an isolated pair of neutral As atoms, lowest electronic state found, relative to the separate atoms / scalar-relativistic CCSD(T) (remark: not checked against measurements) / interaction energy (1.3 Å apart): 28.64 eV / interaction energy (1.4 Å apart): 16.80 eV / interaction energy (1.5 Å apart): 8.863 eV / interaction energy (1.6 Å apart): 3.631 eV / interaction energy (1.8 Å apart): -1.781 eV / interaction energy (2 Å apart): -3.503 eV
pair of neutral Mn and Ir atoms in vacuum, lowest state found, E(AB) − E(A) − E(B) / scalar-relativistic r²SCAN (remark: not checked against measurements; lacks spin-orbit coupling, which matters here) / interaction energy (1.6 Å apart): 3.295 eV / interaction energy (1.8 Å apart): -0.922 eV / interaction energy (2 Å apart): -2.422 eV
an isolated pair of neutral Sr and Cs atoms, lowest electronic state found, relative to the separate atoms / scalar-relativistic MP2 (remark: not checked against measurements) / interaction energy (0.4 Å apart): 5597.6 eV / interaction energy (0.45 Å apart): 4003.2 eV / interaction energy (0.5 Å apart): 2975.9 eV / interaction energy (0.7 Å apart): 1031.9 eV / interaction energy (0.8 Å apart): 631.1 eV / interaction energy (0.9 Å apart): 409.2 eV
an isolated pair of neutral Cr and Co atoms, lowest electronic state found, relative to the separate atoms / scalar-relativistic ωB97M-V (remark: not checked against measurements) / interaction energy (1.8 Å apart): 1.034 eV / interaction energy (2 Å apart): -0.177 eV
pair of neutral He and Kr atoms in vacuum, lowest state found, E(AB) − E(A) − E(B) / scalar-relativistic r²SCAN (remark: this method missed its lab check on noble gases' repulsion below 80 eV) / interaction energy (0.7 Å apart): 73.15 eV / interaction energy (0.8 Å apart): 48.85 eV / interaction energy (0.9 Å apart): 34.70 eV / interaction energy (1 Å apart): 25.53 eV / interaction energy (1.1 Å apart): 18.81 eV / interaction energy (1.2 Å apart): 13.89 eV
pair of neutral Ru and Tl atoms in vacuum, lowest state found, E(AB) − E(A) − E(B) / scalar-relativistic ωB97M-V (remark: not checked against measurements) / interaction energy (0.4 Å apart): 8027.9 eV / interaction energy (0.45 Å apart): 5597.5 eV / interaction energy (0.5 Å apart): 4014.4 eV / interaction energy (0.6 Å apart): 2217.4 eV / interaction energy (0.7 Å apart): 1284.0 eV / interaction energy (0.8 Å apart): 756.4 eV
pair of neutral Mg and Co atoms in vacuum, lowest state found, E(AB) − E(A) − E(B) / scalar-relativistic LDA (remark: not checked against measurements) / interaction energy (1.6 Å apart): 2.587 eV / interaction energy (1.8 Å apart): 0.400 eV / interaction energy (2 Å apart): -0.456 eV / interaction energy (2.2 Å apart): -1.044 eV
an isolated pair of neutral Be and O atoms, lowest electronic state found, relative to the separate atoms / scalar-relativistic Hartree-Fock (remark: not checked against measurements) / interaction energy (0.6 Å apart): 64.65 eV / interaction energy (0.7 Å apart): 37.31 eV / interaction energy (0.8 Å apart): 20.36 eV / interaction energy (0.9 Å apart): 9.361 eV / interaction energy (1 Å apart): 3.162 eV / interaction energy (1.1 Å apart): -0.016 eV
pair of neutral Ru and Re atoms in vacuum, lowest state found, E(AB) − E(A) − E(B) / scalar-relativistic Hartree-Fock (remark: not checked against measurements; lacks spin-orbit coupling, which matters here) / interaction energy (1.1 Å apart): 140.7 eV / interaction energy (1.2 Å apart): 85.63 eV / interaction energy (1.3 Å apart): 52.08 eV / interaction energy (1.4 Å apart): 31.83 eV / interaction energy (1.5 Å apart): 19.84 eV / interaction energy (1.6 Å apart): 12.95 eV
pair of neutral Tc and Te atoms in vacuum, lowest state found, E(AB) − E(A) − E(B) / scalar-relativistic CCSD(T) (remark: not checked against measurements) / interaction energy (0.8 Å apart): 631.3 eV / interaction energy (0.9 Å apart): 398.8 eV / interaction energy (1 Å apart): 260.0 eV / interaction energy (1.1 Å apart): 171.8 eV / interaction energy (1.2 Å apart): 113.9 eV / interaction energy (1.3 Å apart): 75.21 eV
pair of neutral Sn and Xe atoms in vacuum, lowest state found, E(AB) − E(A) − E(B) / scalar-relativistic PBE0 (remark: not checked against measurements) / interaction energy (2.4 Å apart): 1.821 eV / interaction energy (2.6 Å apart): 0.741 eV / interaction energy (2.8 Å apart): 0.227 eV / interaction energy (3 Å apart): 0.002 eV / interaction energy (3.25 Å apart): -0.089 eV
pair of neutral Tc and Ta atoms in vacuum, lowest state found, E(AB) − E(A) − E(B) / scalar-relativistic LDA (remark: not checked against measurements) / interaction energy (0.35 Å apart): 10447.8 eV / interaction energy (0.4 Å apart): 7145.5 eV / interaction energy (0.45 Å apart): 4987.8 eV / interaction energy (0.5 Å apart): 3500.3 eV / interaction energy (0.6 Å apart): 1843.2 eV / interaction energy (0.7 Å apart): 1043.5 eV